Calculated properties

* amorphous Si57Li23Zr20 oxide: r²SCAN+rVV10 (remark: a learned potential made the glass) mass density (ρ) 2.993 g/cm³, E 79.1 GPa, average cation coordination 4.35, mean bond length 1.831 angstrom, ΔEf -3.04 eV/atom
* non-crystalline 56.2Ta₂O₅–31.2ZrO₂–12.5TiO₂ (mol%): DFT-r2SCAN (remark: a learned potential made the glass) εs 21.0
* non-crystalline Sb₃₃Ge₁₁Te₃₁S₂₅: r²SCAN+rVV10 (remark: a learned potential made the glass) mass density (ρ) 5.130 g/cm³, E 23.4 GPa, average coordination number 2.68, mean bond length 2.686 angstrom, ΔEf -0.0778 eV/atom
* non-crystalline As₅₀Ga₁₁Te₃₉: r²SCAN+rVV10 (remark: a learned potential made the glass) mass density (ρ) 5.218 g/cm³, E 23.6 GPa, average coordination number 2.82, mean bond length 2.590 angstrom, ΔEf 0.0106 eV/atom
* amorphous Sb34Ge16Se50: r²SCAN with HSE06's shift (remark: a learned potential made the glass) refractive index at 1550 nm 3.667
* non-crystalline As₄₅Se₃₅S₂₀: DFT-r2SCAN (remark: a learned potential made the glass) εs 10.7
* non-crystalline Sb₅₉As₉S₃₂: r²SCAN with HSE06's shift (remark: a learned potential made the glass; this method failed a lab check: Tauc gap, between like materials) calculated Tauc bandgap Eg 0.553 eV
* non-crystalline 29.9Al₂O₃–50.7SnO₂–19.4In₂O₃ (mol%): r²SCAN with HSE06's shift (remark: a learned potential made the glass) calculated Tauc bandgap Eg 2.96 eV, refractive index at 633 nm 1.931